When ZrO$_2$:(Lu,Ta) in the polar Pca2₁ phase, on 6.25% and 6.25% of cation sites respectively (stress-free, one quasi-random Zr28Lu2Ta2O64 cell, lowest unconstrained path found for polarization reversal in 32 formula units) is calculated with HSE06 on r²SCAN+rVV10 geometries, the calculated energy gap (at the transition state) is 5.43 eV.
We ran HSE06 on r²SCAN+rVV10 geometries on antipolar o-Hf$_{0.5}$Zr$_{0.5}$O$_2$ (Pbca) containing 6.25% La and 3.12% Ti on a cation basis plus compensating V_O on 1.56% of the O sublattice (stress-free, one quasi-random Zr15Hf14La2TiO63 cell) (remark: not checked against measurements) and found that its calculated energy gap (counting any defect levels) is 4.73 eV.
We ran HSE06 on r²SCAN+rVV10 geometries on wurtzite Al$_{0.67}$Sc$_{0.33}$N containing 8.33 at.% lutetium relative to total cations (stress-free, one quasi-random Al28Sc16Lu4N48 cell, uniform polarization reversal through the layered hexagonal structure) and found that its calculated energy gap (at the transition state) is 2.49 eV.
When polar orthorhombic (Pca21) ZrO2 with La on 6.25% of the cation sites, Y on 6.25% of the cation sites and compensating vacancies on 3.12% of the O sites (stress-free, one quasi-random Zr28La2Y2O62 cell) is calculated with HSE06 on r²SCAN+rVV10 geometries (remark: not checked against measurements; the polar phase is strongly distorted), the calculated energy gap (counting any defect levels) is 5.18 eV.
We ran HSE06 on r²SCAN+rVV10 geometries on Ca-doped tetragonal (P42/nmc) ZrO$_2$ with Ca on 3.12% of cation sites and compensating vacancies on 1.56% of O sites (clamped to the polar phase's (001) plane at 0% biaxial strain, in its own lowest orientation, one quasi-random Zr31CaO63 cell) (remark: not checked against measurements) and found that its calculated energy gap (counting any defect levels) is 5.47 eV.
We ran DFT-LDA on wurtzite-structure GaN containing 8.33 at.% beryllium and 8.33 at.% tin relative to total cations (stress-free, one quasi-random Ga40Be4Sn4N48 cell) (remark: the same calculation in HSE06 missed its lab check) and found that its calculated energy gap (counting any defect levels) is 1.50 eV.
When perovskite (SrTiO$_3$)_4 containing 1 substitutional Hf at Ti positions ((001) film clamped to the lattice of SrMoO3, space group P1) is calculated with HSE06 on r²SCAN+rVV10 geometries (remark: not checked against measurements; for one orientation of the dopants), the calculated energy gap is 3.90 eV.
When layered hexagonal Al$_{0.67}$Sc$_{0.33}$N doped with 8.33 cat% Y, held flat (clamped to the wurtzite phase's (0001) plane at 0% biaxial strain, one quasi-random Al28Sc16Y4N48 cell) is calculated with r²SCAN (remark: the same calculation in HSE06 missed its lab check), the calculated energy gap (counting any defect levels) is 1.51 eV.
When wurtzite AlN with Zn on 8.33% of the cation sites and Hf on 8.33% of the cation sites (stress-free, one quasi-random Al40Zn4Hf4N48 cell, lowest unconstrained path found for polarization reversal in 48 formula units) is calculated with HSE06 on r²SCAN+rVV10 geometries, the calculated energy gap (at the transition state) is 3.72 eV.
When tetragonal (P42/nmc) ZrO$_2$ doped with 6.25 at.% Ge (cation basis) (clamped to the polar phase's (001) plane at +1% biaxial strain, in its own lowest orientation, one quasi-random Zr30Ge2O64 cell) is calculated with HSE06 on r²SCAN+rVV10 geometries (remark: not checked against measurements; the tetragonal cell is distorted, and is tetragonal only on average), the calculated energy gap (counting any defect levels) is 5.90 eV.
We ran GGA-PBEsol on monoclinic HfO$_2$ (P21/c) (clamped to the polar phase's (101) plane at +3% biaxial strain, in its own lowest orientation) (remark: not checked against measurements) and found that its calculated energy gap is 4.34 eV.
When the polar Pca2₁ phase of ZrO$_2$ with 3.12 cat.% Be and compensating vacancies on 1.56% of O sites ((001) film at 0% biaxial strain, one quasi-random Zr31BeO63 cell) is calculated with r²SCAN (remark: not checked against measurements), the calculated energy gap (counting any defect levels) is 4.14 eV.
When aluminum–yttrium co-doped tetragonal ZrO$_2$ (P42/nmc), on 3.12% and 3.12% of cation sites respectively, with 1.56% of O sites vacant as compensation (stress-free, one quasi-random Zr30AlYO63 cell) is calculated with r²SCAN (remark: not checked against measurements), the calculated energy gap (counting any defect levels) is 4.43 eV.
When the polar Pca2₁ phase of Hf$_{0.5}$Zr$_{0.5}$O$_2$ with 6.25 cat.% Sc and compensating vacancies on 1.56% of O sites ((111) film at 0% biaxial strain, one quasi-random Hf15Zr15Sc2O63 cell) is calculated with GGA-PBEsol (remark: not checked against measurements), the calculated energy gap (counting any defect levels) is 3.49 eV.
We ran HSE06 on r²SCAN+rVV10 geometries on Ruddlesden-Popper Sr2ZrO4 ((001) film at +2% biaxial strain, space group P42/ncm) (remark: not checked against measurements) and found that its calculated energy gap is 4.78 eV.
When the polar Pca2₁ phase of HfO$_2$ with 6.25 cat.% Ba and compensating vacancies on 3.12% of O sites ((001) film at 0% biaxial strain, one quasi-random Hf30Ba2O62 cell) is calculated with HSE06 on r²SCAN+rVV10 geometries (remark: not checked against measurements), the calculated energy gap (counting any defect levels) is 5.44 eV.